Simulation summary

1. Hg3Te4Zn (Cm, no. 8): MACE-MPA-0 (machine-learned potential) formation energy -0.3 eV per atom
2. Cu2GaO4Sc (P-3m1, no. 164): DFT-PBE formation energy -1.8 eV per atom
3. AlNbW (P-6m2, no. 187): MACE-MPA-0 (machine-learned potential) formation energy 0.1 eV per atom
4. As2BrClZr2, 2D form: DFT (LDA) formation energy -1.2 eV per atom
5. GeSc2SeTe3 (Imm2, no. 44): DFT-PBE formation energy -1.0 eV per atom
6. Al3AsPSb (Cm, no. 8): PBE+D3(BJ) (remark: doubtful: it includes the strain energy of another functional's geometry) formation energy -0.3 eV per atom
7. LaLuNb2O8 (I-4, no. 82): RPBE (remark: doubtful: it includes the strain energy of another functional's geometry) formation energy -3.0 eV per atom
8. Ag2GeK2O6Si (C2, no. 5): PBE+D3(BJ) (remark: doubtful: it includes the strain energy of another functional's geometry) formation energy -1.5 eV per atom
9. BaFLiTe (P4/nmm, no. 129): DFT (r2SCAN) (remark: doubtful: it includes the strain energy of another functional's geometry) formation energy -2.5 eV per atom
10. Cl8HfZr (P2, no. 3): DFT (LDA) (remark: doubtful: it includes the strain energy of another functional's geometry) formation energy -2.0 eV per atom
11. N4Nb2TaZr (R3m, no. 160): PET-MAD-S 1.6 (machine-learned potential) formation energy -1.3 eV per atom
12. Pb2YInTe5 (P21): DFT-PBE formation energy -0.6 eV per atom
13. C3GeSn (R3m, no. 160): DFT-PBEsol formation energy 1.0 eV per atom
14. AlCu2InO4 (C2/m, no. 12): DFT-PBEsol formation energy -1.6 eV per atom
15. Ga5InN6 (Cm, no. 8): rev-vdW-DF2 (remark: doubtful: it includes the strain energy of another functional's geometry) formation energy -0.4 eV per atom
16. ReS3SeTi (P3m1, no. 156): SevenNet-0 (machine-learned potential) (remark: doubtful: it includes the strain energy of another functional's geometry) formation energy -0.7 eV per atom